Computed values

melt-quenched amorphous InGaZnO4 (quench rate 270 K/ps), O atom (bonded to 1 In, 1 Ga and 1 Zn; 3.13 Å from the defect) at an O vacancy (charge +2; the missing O was bonded to 2 In and 2 Zn; nearest metals Zn at 1.6 Å, Zn at 1.9 Å, In at 2.5 Å, In at 2.6 Å and Ga at 3.0 Å) by r2SCAN (remark: not checked against measurements; a learned potential made the glass; includes a lasting rearrangement of the glass; without the cell's charged background, about 0.2 eV higher per unit of positive charge; with the core hole its sign may differ) => O 1s binding energy shift without final-state effects, relative to the O average in the defect-free film 0.02 eV, change in the atom's initial-state O 1s binding energy on introducing the defect -0.15 eV
Be-alloyed rock-salt MgO containing 2 Be in place of Mg per 16 formula units, monoclinic Cm, one special quasirandom structure, stress-free, pseudocubic axes a ≤ b ≤ c by PBEsol (remark: not checked against measurements; includes local shifts around the defects) => average polar shift of Mg in the a direction 0.027 Å, site-averaged Mg polar displacement δb 0.027 Å, average polar displacement of Mg along c 0.012 Å, ionic dipole moment per unit volume from formal charges 19.2 μC/cm²
NiSi2 in Fm-3m, off-center H on Ni's site by LAK + defect scattering theory (remark: not checked against measurements; the real crystal may never be dilute in its defects) => residual resistivity per atomic percent in the dilute limit 22.8 μΩ cm per at.%
amorphous oxide with a metal composition of In:Ga:Zn = 1:2:1, O atom (bonded to 2 Ga and 1 Zn; 3.01 Å from the defect) at interstitial H (charge -1; as a hydroxyl; nearest metals Ga at 2.5 Å, Ga at 2.6 Å, Ga at 2.6 Å, Ga at 2.6 Å and In at 2.6 Å) by r2SCAN (remark: such values missed their lab check; a learned potential made the glass; metals trap two of the electrons, and in HSE06 such forms are almost never as stable as charge +1) => nuclear quadrupole coupling constant C_Q of ¹⁷O 4.58 MHz, EFG asymmetry parameter η 0.76
corundum (aluminum oxide), Si–vacancy complex (Si_Al–V_Al), charge +1, spin 3/2, about C3 symmetry, nucleus: Al with 6 O at 1.80 to 2.07 Å, 1.94 Å from the atom with the most spin, mean of 3 alike by DD-PBE0 on HSE06 geometries (remark: the ground state is unsure; the isotropic part lacks core polarization) => isotropic component of the aluminum-27 hyperfine interaction -5.55 MHz, ²⁷Al anisotropic hyperfine constant b (A∥ = a + 2b) 0.49 MHz
Ge-substituted Pca2₁ ZrO2, 6.25% of cation sites, ε = -1% (biaxial), (001) film, Zr30Ge2O64 SQS supercell, uniform P reversal, spacer and polar layers trading places by LDA (remark: not checked against measurements) => activation barrier for ferroelectric switching 16.7 meV per formula unit, energy difference between the reversed and initial states at fixed dopant positions 0.0 meV per formula unit, Ps = ΔP/2 along the c axis 50.4 μC/cm²
clean Cu(111), Sn atom (in ClSn; bonded to Cl, and to 3 Cu of the surface) of reacted SnCl4 (split into Cl2Sn (on Cu) and 2 × Cl (on Cu)), surface coverage 1.14 nm⁻² by r2SCAN ΔSCF on r2SCAN+rVV10 geometries (remark: not checked against measurements; other products may be lower) => ΔEB(Sn 3d5/2) relative to Sn bound to 4 Cl in SnCl4(g), with the adsorbate-free work function φ added to the Fermi-referenced EB -4.48 eV, initial-state contribution to ΔCEBE(Sn 3d5/2) w.r.t. Sn bonded to 4 Cl in an isolated SnCl4 molecule, with the work function φ of the adsorbate-free slab added -1.29 eV, relaxation contribution to the Sn 3d5/2 chemical shift relative to Sn bonded to 4 Cl in the free SnCl4 molecule, after addition of the adsorbate-free substrate's work function -3.19 eV
hydroxylated MgO(111) surface with 13.1 bridging OH groups per nm², Cl atom (bonded to Ti; accepting an H bond from O; one of 4 alike) of intact adsorbed TiCl4, surface coverage 1.09 nm⁻² by r2SCAN on r2SCAN+rVV10 geometries (remark: a bond of the surface opens) => atoms-in-molecules (AIM) charge on Cl in the ground state -0.61 e, Bader charge of Cl with the core hole (hole charge included) 0.06 e, ΔN_Bader of the adsorbate (core-hole state minus ground state, overestimates charge transfer) 0.18, spread of initial-state Cl 2p3/2 binding-energy shifts over like sites (maximum minus minimum) 0.11 eV
silicon-I, Au–C complex (Au_Si–C_Si), overall spin moment 0 μB when the defect charge is +1, 1 μB when it is 0 by DD-r2SCAN => trap level Et − Ev (+/0) 0.24 eV, donor ionization energy (+/0) 0.91 eV
tungsten in Im-3m, #229, free-standing 1.79 nm thick (110) film, 8 monolayers by r2SCAN => Fermi-level DOS per atom 0.541 states/(eV atom)
gas-phase dissociative ionization e⁻ + Hguan → CH3CHNC(N(CH3)2)NHCH(CH3)2⁺ + CH3 + 2 e⁻, parent molecule: N,N'-diisopropyl-N'',N''-dimethylguanidine by r2SCAN-D4//ωB97X-D3(BJ) => thermochemical threshold Eth(0 K) 7.59 eV
CH3-functionalized a-SiO2 with 4.1 Si-CH3 sites per nm², C atom (in a molecule with no bond to the surface; bonded to H, 2 C and Hf; one of 8 alike) of intact adsorbed Hf(MeCp)2Me(OMe), surface coverage 0.69 nm⁻² by HSE06 ΔSCF on r2SCAN+rVV10 geometries (remark: its lab check passed, but had no case like this; one small patch, and a learned potential made the glass) => C 1s BE (vs. E_vac of the adsorbate-free surface, one-point calibration to experiment) 288.91 eV
the gas-phase dissociative electron attachment e⁻ + MoCl4(OH) → MoCl4⁻ + OH by B2GP-PLYP-D3(BJ)//ωB97X-D3(BJ) (remark: not checked against measurements) => thermochemical threshold Eth(0 K) -0.05 eV
beta-silicon nitride in P6_3/m, #176, B–Ti complex (B_Si–Ti_Si), charge state -1, Cs symmetry by r2SCAN => ⟨d(B–N)⟩ over 3 N neighbors of the defect B 1.592 Å, net spin magnetic moment 0 μB
MoO2Cl2* → MoOCl2* + O* on Mo(321) precovered with 10.8 O/nm², 1.11 nm² surface supercell by optB88-vdW//rev-vdW-DF2 (remark: the same calculation in rev-vdW-DF2 missed its lab check on clean surfaces' barriers; the layer rearranges into a higher form than its reference, and a lower one may exist; an adsorbed state may be short-lived; the barrier may be far too high, as the path may not begin at the reactant's lowest pose; the saddle has no imaginary mode on a rigid slab; an earlier saddle may be higher) => transition-state energy relative to the adsorbed reactant 0.72 eV
bare, unpassivated (-111) surface of the monoclinic polymorph of HfO2, Hf atom (bonded to 4 N, and to 2 O of the surface) of intact adsorbed Hf(NEtMe)4, surface coverage 0.76 nm⁻² by r2SCAN ΔSCF on r2SCAN+rVV10 geometries (remark: its lab check passed, but had no case like this; less sure for a transition metal in a compound) => XPS chemical shift of Hf 4f7/2 from the substrate component -0.91 eV, Hf 4f7/2 initial-state shift vs. the substrate line -0.85 eV, relaxation contribution to the Hf 4f7/2 chemical shift with respect to the substrate peak -0.06 eV